Calculated properties

r2SCAN+rVV10 run on the (011) surface of non-polar orthorhombic (Pbcn) HfO2, with water at a chemical potential of -1.5 eV from a free molecule's energy at 0 K, lowest termination found (remark: not checked against measurements) finished: Γ_H2O = 5.3 H2O per nm²
rev-vdW-DF2 run on the reaction NiCp(NO)* → Ni(Cp)* + NO* on Al/Ni-terminated NiAl(110) precovered with 3.0 (Cp) per nm², 1.64 nm² cell (remark: this method missed its lab check on clean surfaces' barriers) finished: activation energy (E_a) relative to the adsorbed reactant state = 0.91 eV
r2SCAN meta-GGA run on InAs [F-43m], in shear on (001) along [100], other stresses relaxed finished: linear-elastic shear modulus = 38 GPa
DFT (PBEsol) run on beta-silicon nitride, As substituting for N, 6h site of nitrogen, -2 charge state, off-site relaxed As (remark: its small supercell probably lowers the symmetry) finished: on-site IFC of As (softest axis) = 7.3 eV/Å², on-site IFC of As (intermediate axis) = 18.6 eV/Å², on-site IFC of As (stiffest axis) = 27.0 eV/Å²
r2SCAN+rVV10 run on a shorted capacitor of polar (Pca21) HfO2 (111) between Ru(0001) electrodes, 6 cation planes thick, hcp Ru strained to fit the film, abrupt single-domain model, polarization counted from cubic fluorite, with 1/2 O removed and 1/2 F added for each outermost cation at its top interface, polarized away from the top interface, at the interface that the polarization points away from (remark: not checked against measurements) finished: number of contacts per unit area between film Hf and electrode Ru atoms = 29.0 per nm², minimum distance between Hf in the film and Ru in the electrode = 2.91 angstrom, average contact length d_avg from hafnium in the film to ruthenium in the electrode = 3.41 angstrom
ωB97X-D3(BJ) run on transition structure for forming CoCl and SiCl4 from CoCl2 and SiCl3 by gas-phase abstraction, along the triplet reaction path finished: distance between the Co and Cl atoms of the bond being broken = 2.11 angstrom, bond order (Mayer) of the Co–Cl bond undergoing cleavage = 0.85, forming Si–Cl bond length = 2.62 angstrom, BO_Mayer(Si–Cl) of the forming bond = 0.35
r2SCAN meta-GGA run on molybdenum [Im-3m], substitutional-interstitial Mn-N pair (Mn on the Mo site), supercell of 108 sites, pair distance 3.52 Å, 2 shared host neighbours, N with 6 neighbouring Mo finished: shortest N-Mo interatomic distance = 1.94 angstrom
rev-vdW-DF2 run on low-cristobalite SiO2(101) (single-silanol coverage: 4.9 nm⁻²), band of the skeletal bend at CH bonded to two C and Ir (mixed with the antisymmetric Ir-C stretch of CH bonded to two C and Ir; the lower in wavenumber of 2 such; one mode per cell) at the reacting site after the step O-H* + Ir(EtCp)(cod) → O-Ir(cod)* + EtCpH (cod = 1,5-cyclooctadiene), in-plane cell area of 1.6 nm² (remark: not checked against measurements; the product may have lower forms) finished: per-cell infrared absorption intensity for light polarized normal to the surface = 0.0 km/mol
PBEsol on HSE06 geometries run on hexagonal lanthana [P-3m1], Zr substituting for La, charge 0, spin 1/2, about Cs symmetry, nucleus: O with 1 Zr at 2.15 Å and 3 La at 2.32 to 2.37 Å, 2.15 Å from the atom with the most spin (remark: this charge is never the stable one) finished: isotropic ¹⁷O HFCC = -2.88 MHz, ¹⁷O anisotropic hfi parameter (A∥ − a)/2 = -5.20 MHz, atomic spin population (Voronoi partitioning) = 0.064 electrons
harmonic transition-state theory on r2SCAN+rVV10//rev-vdW-DF2 run on the reaction HfCp2Cl2* → HfCpCl2* + (Cp)* on Si-terminated HfSi(210) (axes b < c < a) (remark: the same calculation in rev-vdW-DF2 missed its lab check on barriers; DFT didn't follow the whole path) finished: log10 of the forward rate constant in s⁻¹ at 200 °C = 3.1, log10 of the forward rate constant in s⁻¹ at 300 °C = 4.8, log10 of the forward rate constant in s⁻¹ at 400 °C = 6.1, log10 of the backward rate constant in site⁻¹ s⁻¹ at 300 °C and unit coverages = -2.4, log10 of the reactive sticking coefficient at 300 °C = 0.0
HSE06 on r2SCAN geometries run on amorphous In-Ga-Zn oxide (In:Ga:Zn = 4:1:1), O atom (bonded to 3 In; to 4 In without the defect; 2.60 Å from the defect) at an O vacancy (charge +2; the missing O was bonded to 4 In; nearest metals In at 2.2 Å, In at 2.4 Å, In at 2.5 Å, In at 2.7 Å and In at 3.6 Å) (remark: such values missed their lab check; a learned potential made the glass) finished: C_Q (e²qQ/h) of ¹⁷O = 3.55 MHz
HSE06 hybrid DFT run on O vacancy occupied by two H in amorphous Ga-Zn oxide with Ga:Zn = 1:5 (remark: a learned potential made the glass; not checked against measurements) finished: standard deviation over sites of the lowest single-jump migration barrier (two metal–H to one metal–H plus OH, charge 0) = 0.49 eV, site-to-site standard deviation of the minimum single-hop activation energy for 2 M–H → H2 (q = 0) = 0.33 eV
ωB97M-V/SMD//B3LYP-D4 run on aqueous cleavage of the Hf-O bond of Hf(OH)3-OTi(OH)3 (a cluster model of doped or mixed HfO2) by HCl, 3 additional explicit water molecules, 1 M preassociated etchant, incoming ligand binds to the metal first (remark: this method missed its lab check; includes the metal's uptake of water; the metal may hold too few waters; forms with a further bridge, which can be much lower, were left out) finished: electronic energy of the transition state involving 2 hydrogen transfers (TS2) referenced to the infinitely separated reactants = -98.0 kJ/mol, electronic energy, with respect to the isolated reactants, of the second intermediate with the bond unbroken and a new group other than H2O bound to the metal centre = -115.3 kJ/mol, electronic energy of the third transition state (Hf–O bond breaking) with respect to the separated reactants = -100.6 kJ/mol
binary-encounter-Bethe (BEB) theory on Hartree-Fock orbitals with an ωB97M-V threshold run on gaseous Co(CO)2(NO)(NCMe), name: (acetonitrile)dicarbonyl(nitrosyl)cobalt (remark: not checked against measurements; its ionization threshold is unsure; spin-contaminated) finished: total electron ionization cross section at 8 eV = 0.197 Å², total electron ionization cross section at 10 eV = 0.621 Å², total electron ionization cross section at 12 eV = 1.05 Å², total electron ionization cross section at 15 eV = 1.80 Å², total electron ionization cross section at 20 eV = 3.94 Å²
HSE06 hybrid DFT run on zinc-blende CdS [F-43m], interstitial Fe (remark: a lower state may be missing; less sure for a partly filled d or f shell; this method missed its lab check) finished: (2+/+) double donor level above the valence band = 1.79 eV, (2+/+) double donor level below the conduction band = 0.32 eV
BEEF-vdW on rev-vdW-DF2 geometries run on 4H-polytype SiC(0001) with every topmost Si atom bearing one OH, ordered monolayer of the silanetriol C4H12O3Si (O-H* + R-Si(OH)3 → O-Si(OH)2R* + H2O, R = butyl) (remark: not checked against measurements; on the hexagonally stacked one of this polytype's two terraces; the silanes aren't cross-linked; a small difference, which magnifies errors) finished: ΔE_rxn per additional molecule for a coverage change from 3.49 to 4.07 nm⁻² (exothermic if negative) = 0.2 eV, ΔE_rxn per additional molecule for a coverage change from 4.07 to 4.88 nm⁻² (exothermic if negative) = 4.1 eV
BEEF-vdW on rev-vdW-DF2 geometries run on bare Ir(111) surface, ordered monolayer of the thiol C12H10S (R-SH → RS* + ½ H2, R = biphenyl-4-yl), 2-molecule cell, 4.49 molecules/nm² (remark: not checked against measurements; a thicker slab probably binds a little more strongly) finished: SAM formation energy per molecule vs the unfunctionalized surface and gas-phase precursor (negative if exothermic) = -1.31 eV
r2SCAN meta-GGA run on an O vacancy holding one H in amorphous In-Nb oxide (In:Nb = 5:1), mean over sites (remark: a learned potential made the glass; not checked against measurements; leaves out levels buried in the valence band, so may be too shallow; some of its traps are shallow in r2SCAN, and may ionise in a larger cell) finished: filled KS defect level referenced to the conduction-band minimum, charge -1 = -0.41 eV
r2SCAN on r2SCAN+rVV10 geometries run on (OH + H)/Si(100)-(2×1) (one pair per dimer, all OH on one side of the row), C atom (in a molecule with no bond to the surface; bonded to 3 H and C) of intact adsorbed SiMe3(OEt), areal coverage of 0.85 per square nanometer (remark: the surface is metastable, as it has a lower form) finished: ground-state q_Bader(C) = 0.03 e, final-state partial charge on C from Bader analysis, including the charge of the core hole = -1.09 e, adsorbate's uptake of Bader electrons in response to core ionisation (overstates the charge transfer) = 0.06
r2SCAN+rVV10 run on NaCl-type AlN with 12.5% Li and 12.5% V substitution on the cation sublattice, cell and ions relaxed to zero stress, single Al36Li6V6N48 SQS cell finished: effective CN of N = 5.6, mean bond length around N = 2.012 angstrom
HSE06 on r2SCAN+rVV10 geometries run on (La + P)-doped rutile TiO2 (16-f.u. cell, Ti sites substituted with 1 La and 1 P), lowest-energy config. found, stress σ = 0, s.g. P1 (remark: not checked against measurements; the rutile cell is partly reconstructed; the rutile cell can't hold a distortion that may lower it) finished: calculated bandgap energy = 3.72 eV
RPBE ΔSCF on r2SCAN+rVV10 geometries run on pristine TiN (100) facet, surface Ti atom (bonded to 5 N, and to C of the adsorbate; 0.1 Å below the adsorbate-free surface's top heavy atom) beside the adsorbed product of the step W(CO)6 → W(CO)5* + CO*, areal coverage of 0.86 per square nanometer (remark: its lab check passed, but had no case like this; the program warned about the relaxation's electronic state; its calibration, in a metal, may not carry over; the product may have lower forms) finished: Ti 2p3/2 binding energy (referenced to the Fermi level, calibrated to one measured line) = 454.66 eV
r2SCAN + harmonic transition-state theory run on an N vacancy near the interface of SiO2 on the polar faces of Al0.25Ga0.75N, 3.9 Å into the Al0.25Ga0.75N from interface 1, the metal face, (0001), of Al0.25Ga0.75N against SiO2, total charge +2, reaction: H in the N vacancy → the vacancy + H on a nearby anion (remark: one path at one site in one model; the products have a lower arrangement; only H's modes are counted; no tunnelling; not checked against measurements) finished: ratio of reverse rate constants for H and D, k_r(H)/k_r(D), at 125 °C = 4.6, ratio of reverse rate constants for H and D, k_r(H)/k_r(D), at 400 °C = 2.5
rev-vdW-DF2//r2SCAN+rVV10 run on LiF surface with (100) orientation, ligand transfer F* + TiBr4 → Br* + TiFBr3, which hands Br to a top Li atom (originally bonded to 5 F), surface area of 1.18 nm² per cell (remark: r2SCAN+rVV10 missed its lab check on barriers; a lower path may exist; the products lie above the transition state; the saddle covers only part of the step) finished: ΔE‡ relative to the initial state = 0.17 eV, apparent activation barrier relative to the separated reactants = -0.17 eV, overall activation barrier including product desorption (maximum energy increase from any state to a subsequent one) = 0.57 eV